Task: estimate the r²SCAN result for Al1 Ga2 Ir2 Ni1 Ti3 in #38.
Answer: DOS at EF with SOC 0.19 per eV per atom

Task: estimate the r²SCAN result for Al1 Au8 Zn2 in #12.
Answer: bulk resistivity times mean free path along the axis where the product is largest 14.4 ×10⁻¹⁶ Ω m²